First-principles data

DFT (r2SCAN) gives a Si substitutional on P (Si$_{\mathrm{P}}$) (site 3 of 4) in trigonal ordered InP$_{0.5}$As$_{0.5}$ (P3m1) (sublattice concentration 1/12) a substitution energy E$_{sub}$ of 1.85 eV. hybrid DFT (HSE06) gives the (001) surface of Y6CoBr10 (P-1) (8.4 Å film) a magnetic moment per atom of 0.06 μB per atom. DFT (r2SCAN) gives a (0001) film of Ag3Ga2 (about 11 Å thick, with Sn for the outermost Ga) (remark: doubtful: the cells may differ in a second way, such as a distortion that only some of them made, so their differences needn't come from the stated change) a DOS within ~0.2 eV of E$_F$ of 0.327 states/eV per atom. HISS predicts that a Pt substitutional on Rh (Pt$_{\mathrm{Rh}}$) (4-fold site) in hexagonal YRh$_6$Si$_4$ (P$\bar{6}$m2) (sublattice concentration 1/18) has a DOS within ~0.4 eV of E$_F$ of 0.242 states/eV per atom. GAM gives a neutral Al-on-Sb antisite (Al$_{\mathrm{Sb}}$) (site 1 of 3) in trigonal InAl$_5$As$_3$Sb$_3$ (P3m1) (36-atom simulation cell, with respect to the elemental phases) a defect formation energy of 3.19 eV. DFT (PBEsol) gives monoclinic In$_5$N$_2$P$_3$ (Cm) a Voigt–Reuss–Hill shear modulus of 36.10 GPa, an isotropic Young's modulus in the Voigt–Reuss–Hill (VRH) scheme of 94.78 GPa, a Poisson's ratio from the Hill-averaged bulk and shear moduli of 0.313, a theoretical Vickers hardness (H$_v$, empirical model) of 5.451 GPa, a longitudinal wave velocity of the polycrystalline aggregate of 4.895 km s⁻¹ and a polycrystalline transverse sound velocity of 2.554 km s⁻¹. evGW0@PBEsol predicts that a neutral missing Se atom (v$_{\mathrm{Se}}$) (site 1 of 2) in orthorhombic ordered ZnSe$_{0.75}$Te$_{0.25}$ (Pmm2) (32 atoms/cell) has a computed largest spacing between adjacent energy levels near the Fermi level of 2.462 eV and a computed E$_{LUMO}$ − E$_{HOMO}$ of 2.462 eV. PET-OMat-S (machine-learned potential) gives the cubic EuPd$_3$(111) surface (Pm$\bar{3}$m) (film thickness 7.1 Å) a surface energy σ of 0.94 J/m2. rev-vdW-DF2 gives Zr3TiSe8 (R-3m) (remark: without LO-TO splitting) a highest-frequency Γ mode without LO–TO splitting of 261 cm-1. DFT (r2SCAN) predicts that the (10-10) surface of KYTe2 (R-3m) (5.1 Å film) has an average nearest-neighbour interatomic distance of 3.119 Å, an extent of the slab's atomic coordinates along the surface normal of 5.173 Å and a shortest interatomic distance of 2.890 Å. MS1 predicts that Hf substituting for Al in chalcopyrite CuAlS2 (I-42d) (1 in 10) has a net magnetic moment of the simulation cell (spin only) of 0.997 μ_B and a highest spin magnetic moment among all atomic sites of 0.581 μ_B. PET-OMAD-S (machine-learned potential) predicts that Hf substituting for Ta in TaNbW2 (P4/mmm) (1 in 8) has a substitution energy E$_{sub}$ of 0.56 eV. DFT (r2SCAN) predicts that a neutral Ar interstitial defect (Ar$_{\mathrm{i}}$) in monoclinic Zr$_2$Mo$_3$Si$_4$ (P2$_1$/c) (36 atoms/cell) has a maximum host-atom displacement of 0.429 Å. hybrid DFT (HSE06) predicts that triclinic Hg$_2$Zn$_3$CdS$_2$Se$_4$ (P1) has a Voigt–Reuss–Hill shear modulus of 22.78 GPa, an isotropic Young's modulus in the Voigt–Reuss–Hill (VRH) scheme of 60.52 GPa, a ΔH$_{mix}$ relative to HgZn$_2$SSe$_2$ (Cm) and HgCd$_2$SSe$_2$ (Cm) of 2.265 meV atom⁻¹, a Poisson's ratio from the Hill-averaged bulk and shear moduli of 0.329, a longitudinal wave velocity of the polycrystalline aggregate of 3.835 km s⁻¹ and a polycrystalline transverse sound velocity of 1.938 km s⁻¹. hybrid DFT (HSE06) gives a Mo substitutional on Pt (Mo$_{\mathrm{Pt}}$) in trigonal Pt$_2$Al$_3$ (P$\bar{3}$m1) (sublattice concentration 1/18) (remark: doubtful: it includes the strain energy of another functional's geometry) a substitution energy E$_{sub}$ of 4.43 eV. PBEsol+D4 gives cubic Ba$_3$SiO$_5$ (P$\bar{4}$3m) an average electronic part of the relative permittivity of 3.620, a n$_{avg}$ (long-wavelength limit, mean over directions) of 1.903 and an optical birefringence (extraordinary minus ordinary) of 0.000. DFT (PBEsol) gives the tetragonal Au$_5$Ag$_4$Ge(101) surface (P4/mmm) (film thickness 5.7 Å) an electron work function of 4.84 eV. DFT (r2SCAN) predicts that hexagonal ScSe (P$\bar{6}$m2) has a DOS within ~0.4 eV of E$_F$ of 1.009 states/eV per atom. hybrid DFT (HSE06) gives a Te substitutional on Bi (Te$_{\mathrm{Bi}}$) in tetragonal SrZnBiF (P4/nmm) (sublattice concentration 1/8) a computed largest spacing between adjacent energy levels near the Fermi level of 0.270 eV and a computed E$_{LUMO}$ − E$_{HOMO}$ of 0.000 eV. GAM predicts that orthorhombic W$_2$Ru$_2$Cu$_3$Ni (Fmmm) has a DOS within ~0.4 eV of E$_F$ of 0.776 states/eV per atom. MS-PBEl gives the (100) surface of AuAsTe (P-1) (11.8 Å film) (remark: doubtful: it includes the strain energy of another functional's geometry) a surface energy σ of 0.31 J/m2. SevenNet-0 (machine-learned potential) gives orthorhombic ordered PbSn$_2$Cd$_{0.5}$Hg$_{0.5}$Te$_4$ (Fmmm) a mean atomic volume of 32.6 Å³ per atom. PET-OMat-S (machine-learned potential) predicts that a bromine atom occupying an arsenic lattice site in wurtzite gallium arsenide (P63mc) (1 in every 24 substituted) has a substitution energy E$_{sub}$ of 0.65 eV. hybrid DFT (HSE06) gives the (100) surface of Pd7InSb2 (I4/mmm) (6.0 Å film) a computed VBM–CBM gap of 0.00 eV.